DFT results

Formula; Space group; Functional; Result
AlAg6Mg12; R-3, No. 148; DFT-r2SCAN; "orbital-resolved DOS at E_F for Ag 4d (eV⁻¹ per Ag atom) 0.024; orbital-resolved DOS at E_F for Al 3p (eV⁻¹ per Al atom) 0.52"
BaPdScSe3; Pnma; DFT-HSE06; calculated E_g 0.0 eV
Ga3La2Ge2; C2/m, No. 12; DFT-r2SCAN; bulk modulus K 70 GPa
LuRbTe2; P63/mmc, No. 194; DFT-HSE06; "calculated minimum direct band gap 2.93 eV; calculated fundamental gap including spin–orbit effects 1.71 eV; calculated direct band gap with SOC 2.58 eV"
IrCa2K2O6; C2/m, No. 12; DFT-r2SCAN; "mean-field critical temperature 45 K; Curie-Weiss temperature θ_CW -73 K; width of the magnon spectrum 10 meV; maximum magnon velocity 7.0 km s⁻¹"
AgDyGe; P-62m, No. 189; DFT-r2SCAN; bulk modulus K 93 GPa
Nd2CeLa3N6; C2/m, No. 12; DFT-r2SCAN; formation energy -1.6 eV per atom
C18H17ClFNOS; P21, No. 4; r2SCAN+rVV10; average Bader volume of F 16.6 Å³
Ba12P6N; R-3, No. 148; r2SCAN+rVV10; "average Bader volume of Ba 33.7 Å³; average Bader volume of P 46.7 Å³; average Bader volume of N 24.1 Å³"
Ir3Si2; P-3m1; DFT-r2SCAN; "CIELAB lightness L* 73; CIELAB a* (+ red, − green) -2; b* value -1; colour coordinate C* (CIELAB) 2"
GaInTl2Cl6; R-3, No. 148; r2SCAN+rVV10; "m*_DOS (electrons) 1.2 m0; effective DOS N_c (T = 300 K) 3.1e+19 per cm³; CB1–CB2 separation 1.37 eV; hole mass 1.3 m0; m_dh* 4.2 m0; N_V (300 K) 2.1e+20 per cm³"
C12H12Cl4CuN2; P-1; r2SCAN+rVV10; "shear modulus G 6.7 GPa; Young's modulus 18.2 GPa; ν 0.35; calculated density 1.88 g/cm^3; modulus of hydrostatic compression 16.5 GPa; universal anisotropy 17"
Nb4SrO8; Cm, No. 8; DFT-r2SCAN; "orbital-resolved DOS at E_F for Sr 4d (eV⁻¹ per Sr atom) 0.063; orbital-resolved DOS at E_F for Nb 4d (eV⁻¹ per Nb atom) 0.40; orbital-resolved DOS at E_F for O 2p (eV⁻¹ per O atom) 0.043"
PbAgRb2F6; Fm-3m, No. 225; DFT-r2SCAN; "real part of the relative permittivity at 633 nm 0.14; Im(ε) at 633 nm 0.14"
AlGa3Cu12; P4/mmm, No. 123; DFT-r2SCAN; "CIELAB lightness L* 82; CIELAB a* (+ red, − green) 3; b* value 2; colour coordinate C* (CIELAB) 4"
CsAgPtBr6; P312; r2SCAN+rVV10; volume per atom 37 Å³/atom